Simulation summary

rhombohedral ordered In0.5Ga1.5O3 (R3), Al_Ga (site 3 of 3), 1-in-12 replacement; HSE06@PBE; calculated widest DOS gap near the Fermi level E_F: 3.897 eV; calculated energy separation between the highest filled and lowest empty states: 3.897 eV [experiment: In0.5Ga1.5O3 (alloy): band gap = 4.55 eV (PLD film)]
trigonal ordered Cd0.5Hg0.5S0.5Se0.5 (P3m1); Stillinger-Weber (force field) (remark: without LO-TO splitting); highest-frequency Γ mode without LO–TO splitting: 357 cm^-1
trigonal PtPI (P3m1); PBE+D3(BJ); mean density of states in a window of roughly ±0.2 eV centred on E_F: 0.420 states/eV per atom; average v_F: 5.590 10⁵ m/s
MnHgTe2 (R3m), (11-20) surface, 4.5 Å film; PBE (remark: not the ground state); calculated bandgap: 0.3 eV
rhombohedral Ti8C5 (R-3m); PBE; lattice parameter a: 6.135 Å; c: 14.88 Å [experiment: a = 6.115, c = 14.9 Å (trigonal ordered)]
tetragonal InBi (P4/nmm), (001) face, 19.5-Å-thick slab; PBEsol (remark: doubtful); mean density of states in a window of roughly ±0.2 eV centred on E_F: 0.283 states/eV per atom
monoclinic ordered In0.4Al0.2Ga0.4As0.8Sb0.2 (Cm); r2SCAN; volume: 26 A^3/atom
tetragonal Fe2As (P4/nmm), (001) face, 5.8-Å-thick slab; PBEsol; mean density of states in a window of roughly ±0.2 eV centred on E_F: 0.741 states/eV per atom; spin polarisation near the Fermi level: -20.42 %; largest local spin magnetic moment μ_spin: 2.416 μ_B
rhombohedral ordered Ga0.5Al0.5P (R3m), neutral Ga_Al (site 1 of 2), 32-atom supercell under -2.4% (0001) biaxial strain ({111} of the parent cubic lattice), pure-element chemical potentials; PBEsol; defect formation enthalpy ΔH_f: 0.3 eV
tetragonal AuZr2 (I4/mmm), (001) face, 11.4-Å-thick slab; SevenNet-l3i5 (machine-learned potential); surface energy: 1.7 J m-2
monoclinic BiSbSe2Te (P2/m), 2D sheet, 1-layer; PBE+D3(BJ); hole eff. mass (directional harmonic avg.): 0.455 m_e
trigonal Ga6P5As (P3m1), Ge_P (site 1 of 5), 1-in-15 replacement; r2SCAN; calculated widest DOS gap near the Fermi level E_F: 1.361 eV; calculated energy separation between the highest filled and lowest empty states: 0.000 eV